Calculated properties

| Compound | Space group | Case | Method | Result |
|---|---|---|---|---|
| ZrPtGe | No. 186 | - | HSEsol | density of states within about 0.2 eV of the Fermi level 0.197 states/eV per atom |
| MgTaPt2 | P4/mmm | - | HISS | density of states within about 0.2 eV of the Fermi level 0.264 states/eV per atom; mean Fermi velocity 8.496 10⁵ m/s |
| GeSi5C2 | Amm2 | at 3 GPa | vdW-DF3-opt2 | density of states within about 0.2 eV of the Fermi level 0.116 states/eV per atom |
| NiCu5 | No. 10 | - | HISS | density of states within about 0.2 eV of the Fermi level 0.234 states/eV per atom |